DFT results

Sc5Ni2Ga5 (C2/m) by r2SCAN -> electric field gradient Vzz at Ni 3.00 ×10²¹ V/m², electric field gradient asymmetry η at the nickel nucleus 0.98, magnitude of CQ(Ni) 11.8 MHz, frequency of the uppermost Ni NQR line 6.75 MHz
La8RhIr4 (R-3m) by r2SCAN -> average volume per atom 31.5 Å3/atom
YPuO4 (P4/mmm) by r2SCAN+U -> 4d orbital population per Y atom (occupied states) 1.1, centroid of the occupied Y 4d PDOS (E_VBM = 0) -2.98 eV, 6d orbital population per Pu atom (occupied states) 1.4, centroid of the occupied Pu 6d PDOS (E_VBM = 0) -3.61 eV, 5f orbital population per Pu atom (occupied states) 4.6, centroid of the occupied Pu 5f PDOS (E_VBM = 0) -1.69 eV
SmTb2YN4 (P2/m) by r2SCAN -> enthalpy of formation -1.89 eV atom⁻¹
CaPbCoF6 (P-31c) by r2SCAN+U shifted to the HSE06 gap -> E_onset (direct absorption, α = 1/μm) 5.80 eV, calculated absorption onset relative to the band gap 0.66 eV, E_onset (direct absorption, α = 10/μm) 6.59 eV, direct optical absorption coefficient α at λ = 589 nm 0.00 per μm, theoretical maximum power conversion efficiency of a 0.5 μm thick solar cell from direct absorption 0.0 %
α-molybdenum disilicide (I4/mmm) by r2SCAN -> electric field gradient Vzz at Mo -6.74 ×10²¹ V/m², electric field gradient asymmetry η at the molybdenum nucleus 0.00, magnitude of CQ(Mo) 3.58 MHz, frequency of the uppermost Mo NQR line 1.08 MHz, electric field gradient Vzz at Si -1.21 ×10²¹ V/m², electric field gradient asymmetry η at the silicon nucleus 0.00
AcAlF6 (R-3m) by r2SCAN -> calculated lowest direct bandgap 8.53 eV, calculated band gap including spin-orbit coupling 8.55 eV
ordered Hf0.5Ti0.5Ir (Cmcm) by r2SCAN -> plasma frequency ωp 4.27 eV, Fermi velocity vF (rms) 4.34 ×10⁵ m/s, ρ0λ product 12.7 ×10⁻¹⁶ Ω m², lowest free-carrier plasma energy 3.77 eV, maximum plasma frequency 4.86 eV, resistivity × MFP along the best axis 9.81 ×10⁻¹⁶ Ω m²